Calculated properties

crystal	space group	theory	remark	result
Sr4AlSn3	Pmm2	DFT-r2SCAN	-	shear modulus 25.1 GPa; Young's modulus 61.0 GPa; Poisson ratio 0.21; density 4.41 g/cm³; hydrostatic bulk modulus 35.5 GPa; universal anisotropy index 0.19
triclinic C$_{12}$H$_{36}$Br$_8$N$_6$O$_2$Pd$_3$	P$\bar{1}$	r2SCAN+rVV10 shifted to the HSE06 gap	-	onset of direct absorption at 1 per μm 3.15 eV; theoretical onset above band gap 0.12 eV; onset of direct absorption at 10 per μm 3.97 eV; direct absorption at 589 nm 0.00 per μm; efficiency of an ideal solar cell 0.5 μm thick by direct absorption 3.2 %
monoclinic CrHfSe$_4$	P2/m	r2SCAN+rVV10	metallic, and in good metals electrons carry most of the heat	bulk over shear modulus 1.98; longitudinal sound speed 3.19 km/s; transverse sound speed 1.75 km/s; mean sound speed 1.95 km/s; Debye temperature 205 K; minimum lattice thermal conductivity 0.47 W/(m K)
tetragonal Li$_4$Y$_5$Tl$_4$	I4/m	DFT-r2SCAN	-	energy of formation -0.4 eV per atom